Calculated properties

At the r²SCAN+rVV10 level, MgHgSe2 (space group Pmn21) shows an incompressibility of 51 GPa.

According to r2SCAN, BaMg₂ (space group #194) has an incompressibility of 23 GPa.